Computed values

| formula | symmetry | theory | result |
|---|---|---|---|
| GaPt2La | Pnma | DFT (r2SCAN) | La 5d orbital occupancy per atom 2.1; DOS-weighted average of E − EF over occupied La 5d states -3.05 eV; La 4f orbital occupancy per atom 0.2; DOS-weighted average of E − EF over occupied La 4f states -2.33 eV; Pt 5d orbital occupancy per atom 9.0; DOS-weighted average of E − EF over occupied Pt 5d states -3.27 eV |
| MoCr3 | Fm-3m | DFT (r2SCAN) | average Bader charge of Mo -0.46 e; average Bader charge of Cr 0.15 e |
| AlPd5Sc | P4/mmm | DFT (r2SCAN) | ħω_p 4.32 eV; Fermi velocity vF (rms) 5.82 ×10⁵ m/s; figure of merit ρ0λ 16.4 ×10⁻¹⁶ Ω m²; lowest plasma frequency ωp 4.27 eV; largest principal value of ωp 4.35 eV; resistivity × MFP along the best axis 15.6 ×10⁻¹⁶ Ω m² |
| AlRh5Sc2B2 | P4/mbm | DFT (r2SCAN) | Sc 3d orbital occupancy per atom 1.7; DOS-weighted average of E − EF over occupied Sc 3d states -2.82 eV; Rh 4d orbital occupancy per atom 8.3; DOS-weighted average of E − EF over occupied Rh 4d states -3.25 eV; Al 3p orbital occupancy per atom 2.2; DOS-weighted average of E − EF over occupied Al 3p states -3.51 eV |
| In4RhY5 | P4/mmm | DFT (r2SCAN) | orbital-resolved DOS at EF for Y 4d (eV⁻¹ per Y atom) 0.50; orbital-resolved DOS at EF for Rh 4d (eV⁻¹ per Rh atom) 0.60; orbital-resolved DOS at EF for In 5s (eV⁻¹ per In atom) 0.037; orbital-resolved DOS at EF for In 5p (eV⁻¹ per In atom) 0.23 |
| PbBiInCl6 | P-31c | r2SCAN+rVV10 shifted to the HSE06 gap | photon energy hν at the 1 per micron onset of direct absorption 2.97 eV; calculated onset–gap separation (E_onset − E_gap) 0.08 eV; photon energy hν at the 10 per micron onset of direct absorption 3.62 eV; α at 589 nm (direct transitions only) 0.00 per μm; maximum theoretical PV efficiency for a 0.5-micrometer-thick absorber (direct absorption only) 4.7 % |
| Sn4AuPd3Ba2 | P-4m2 | DFT (r2SCAN) | Vzz at the Ba nucleus 1.85 ×10²¹ V/m²; quadrupole asymmetry parameter for barium 0.04; magnitude of e²qQ/h at the Ba site 10.5 MHz; Ba NQR frequency ν_NQR (highest line) 5.28 MHz |
| KNaTiS3 | Cmcm | r2SCAN+rVV10 shifted to the HSE06 gap | n∞ 2.23; optical permittivity ε_opt 4.97; n(589 nm) 2.48; long-wavelength refractive-index anisotropy 0.231; birefringence value (Δn) at λ = 589 nm 0.444; photon energy hν at the 1 per micron onset of direct absorption 2.43 eV |